Formula  Symmetry  Theory  Result
ReLaSi₂  Cmcm  PBEsol  D_calc 8.34 g/cc; Fermi-level density of states 0.50 per eV per atom
Pb₂BaS₃  Immm  r2SCAN+rVV10  D_calc 6.33 g/cc; decomposition energy (negative if stable) 10 meV per atom; cohesive energy 4.20 eV per atom
ordered Sc₀.₅Al₀.₅NbN₂  P3̄m1  r2SCAN+rVV10  D_calc 6.46 g/cc; decomposition energy (negative if stable) 57 meV per atom; cohesive energy 6.78 eV per atom
Ca₂LiSiN₃  C2/c  r2SCAN  D_calc 2.99 g/cc; decomposition energy (negative if stable) 27 meV per atom; cohesive energy 4.76 eV per atom
Al₈W₂Ti  C2/m  PBE  D_calc 6.18 g/cc; decomposition energy (negative if stable) 25 meV per atom; cohesive energy 4.72 eV per atom; Fermi-level density of states 0.62 per eV per atom
MgIrBi  F-43m  r2SCAN  D_calc 10.81 g/cc; decomposition energy (negative if stable) 79 meV per atom; cohesive energy 3.90 eV per atom; Fermi-level density of states 0.65 per eV per atom
VLi₅O₂F₄  P31m  r2SCAN+U  D_calc 3.32 g/cc; decomposition energy (negative if stable) 46 meV per atom
CeRuH3  Pm-3m  r2SCAN  D_calc 7.77 g/cc; decomposition energy (negative if stable) 59 meV per atom; cohesive energy 3.92 eV per atom; Fermi-level density of states 0.56 per eV per atom